Calculated properties

formula	system	functional	remark	Bader charge on Sn [e]	total ligand charge from Bader analysis [e]	outward movement of the Sn atom [angstrom]	d_min(Sn–surface) [angstrom]	remaining back-bond count of the Sn atom to the surface
SnO2(110) (rutile, fluorinated, F coverage 9.3 nm⁻²)	top Sn atom (originally bonded to 5 O and 1 F) carrying 3 dmae (the surface has 3 F fewer; dmae = 2-dimethylaminoethoxide), 1.29 nm² surface cell	r2SCAN+rVV10	a state may be metastable; crowded by its periodic images; sensitive to the slab's thickness	2.41	-1.37	2.81	2.14	1